With r²SCAN, we obtain for LaTaSn in P4/nmm a number of 5s electrons per tin atom in filled states of 1.3, a Sn 5s-band center vs. E_F (occupied states) of -7.52 eV, a number of 5p electrons per tin atom in filled states of 3.0 and a Sn 5p-band center vs. E_F (occupied states) of -2.23 eV.
Calculations on Sr8NiIn2 in C2/m with r²SCAN yield a number of 3d electrons per nickel atom in filled states of 9.3, a Ni 3d-band center vs. E_F (occupied states) of -1.30 eV, a number of 5s electrons per indium atom in filled states of 1.7, an In 5s-band center vs. E_F (occupied states) of -5.14 eV, a number of 5p electrons per indium atom in filled states of 3.4 and an In 5p-band center vs. E_F (occupied states) of -0.96 eV.
Calculations on Mg6Pb2Ge in Immm with r²SCAN yield a number of 4p electrons per germanium atom in filled states of 4.6 and an occupied Ge 4p band centre relative to the VBM of -2.72 eV.
With r²SCAN, we obtain for MnPdAuZn in I-4m2 a number of 3d electrons per manganese atom in filled states of 5.5, a Mn 3d-band center vs. E_F (occupied states) of -3.39 eV, a number of 4d electrons per palladium atom in filled states of 9.5, a Pd 4d-band center vs. E_F (occupied states) of -3.14 eV, a number of 5d electrons per gold atom in filled states of 9.7 and an Au 5d-band center vs. E_F (occupied states) of -5.26 eV.